DFT results

ordered ZrIn0.5Al0.5 in I-4m2, (100)-oriented surface, 4.1 Å film | HSE12s | density of states within about 0.2 eV of the Fermi level 0.511 states/eV per atom
CoSeS in P3m1 | TM | density of states within about 0.2 eV of the Fermi level 0.606 states/eV per atom | mean Fermi velocity 4.039 10⁵ m/s
MnFe3PtNi3 in Imm2, (100)-oriented surface, 8.9 Å film | HSE | density of states within about 0.2 eV of the Fermi level 0.279 states/eV per atom | spin polarisation near the Fermi level -14.89 % | largest spin moment on one atom 4.389 μB
Hf3RhPd2Al3 in P-62m, (10-10) surface, 18.6 Å film | r²SCAN | density of states within about 0.2 eV of the Fermi level 0.582 states/eV per atom
WRh8 in I4/mmm, (100)-oriented surface, 8.1 Å film | r2SCAN+D3(BJ) | density of states within about 0.2 eV of the Fermi level 1.100 states/eV per atom
Pt2ZnGa2 in P4/mbm, (100)-oriented surface, 13.9 Å film | GGA-PBEsol | density of states within about 0.2 eV of the Fermi level 0.366 states/eV per atom
ordered Ba0.5Sr0.5 in I4_1/amd | WC | density of states within about 0.2 eV of the Fermi level 0.955 states/eV per atom
RuRhNi2 in I-4m2, (100)-oriented surface, 5.4 Å film | r2SCAN+rVV10 | density of states within about 0.2 eV of the Fermi level 1.568 states/eV per atom
Y2NiZn, (110)-oriented film, about 10 Å thick | r²SCAN | density of states within about 0.2 eV of the Fermi level 0.755 states/eV per atom
La3Ga2Ge4 in C2/m | HISS | density of states within about 0.2 eV of the Fermi level 0.327 states/eV per atom
AlCu in P2_1/m | GGA-PBEsol | density of states within about 0.2 eV of the Fermi level 0.259 states/eV per atom | mean Fermi velocity 10.10 10⁵ m/s
α-WB | GGA-PBEsol | density of states within about 0.2 eV of the Fermi level 0.305 states/eV per atom
Fe4CoAl2 in R-3m | LDA | density of states within about 0.2 eV of the Fermi level 0.875 states/eV per atom | spin polarisation near the Fermi level 40.45 % | largest spin moment on one atom 1.978 μB
CrRh2 in P6_3/mmc | HSE | density of states within about 0.2 eV of the Fermi level 0.572 states/eV per atom
Pd6Au2Ag in C2/m | r²SCAN | density of states within about 0.2 eV of the Fermi level 1.051 states/eV per atom
Sr2In3Bi2 in C2/m, (110)-oriented surface, 9.5 Å film | LDA | density of states within about 0.2 eV of the Fermi level 0.434 states/eV per atom
B19 WIr, (001)-oriented surface, 19.2 Å film | GGA-PBEsol | density of states within about 0.2 eV of the Fermi level 0.722 states/eV per atom
Fe4PtPd2Ni3 in P4mm, (110)-oriented surface, 3.7 Å film | GGA-PBEsol | density of states within about 0.2 eV of the Fermi level 1.091 states/eV per atom | spin polarisation near the Fermi level -53.69 % | largest spin moment on one atom 3.074 μB
AuCu2Sn4 in R-3m | GGA-PBEsol | density of states within about 0.2 eV of the Fermi level 0.401 states/eV per atom
VW2Cr3 in P4/mmm, (101)-oriented surface, 11.2 Å film | HISS | density of states within about 0.2 eV of the Fermi level 0.497 states/eV per atom
TiPdIn in P6_3/mmc, (10-10)-oriented surface, 12.0 Å film | r²SCAN | density of states within about 0.2 eV of the Fermi level 0.906 states/eV per atom
MgHf2In3 in Cmmm, (100)-oriented surface, 8.3 Å film | r2SCAN+SOC | density of states within about 0.2 eV of the Fermi level 0.570 states/eV per atom
W8Cr in I4/mmm, (100)-oriented surface, 9.4 Å film | GGA-PBEsol | density of states within about 0.2 eV of the Fermi level 0.791 states/eV per atom
Hf3PtAl3Ge2 in P-62m, (10-10) surface, 11.7 Å film | HSE | density of states within about 0.2 eV of the Fermi level 0.399 states/eV per atom
CaMgIn in Pnma, (001) surface, 8.7 Å film | LDA | density of states within about 0.2 eV of the Fermi level 0.918 states/eV per atom
SrCuMnSe3 in P2_1/m, (010)-oriented surface, 5.9 Å film | GGA-PBEsol | density of states within about 0.2 eV of the Fermi level 0.284 states/eV per atom | spin polarisation near the Fermi level 48.87 % | largest spin moment on one atom 3.687 μB
Hf3PtS4Te4 in P2/m, 2D form, 2 layers | LDA | density of states within about 0.2 eV of the Fermi level 0.286 states/eV per atom
Y2PdAs2 in P6_3mc, (10-10)-oriented surface, 14.7 Å film | vdW-DF-cx | density of states within about 0.2 eV of the Fermi level 0.288 states/eV per atom
Sb3Se4 in C2/m, 2D form, 1 layer | r2SCAN+D3(BJ) (remark: doubtful: the cells may differ in a second way, such as a distortion that only some of them made, so their differences needn't come from the stated change) | density of states within about 0.2 eV of the Fermi level 0.192 states/eV per atom
YNi4GaAl2 in R-3m | GGA-PBEsol | density of states within about 0.2 eV of the Fermi level 0.429 states/eV per atom | shear modulus (Hill average) 59.08 GPa | Young's modulus (Hill average) 153.6 GPa | elastic constant C11 235.1 GPa | elastic constant C12 107.3 GPa | elastic constant C13 84.06 GPa
WNi3 in P6_3/mmc | vdW-DF-cx | density of states within about 0.2 eV of the Fermi level 0.950 states/eV per atom
SnSi8C in R3m | SCAN+rVV10 (remark: doubtful) | density of states within about 0.2 eV of the Fermi level 0.108 states/eV per atom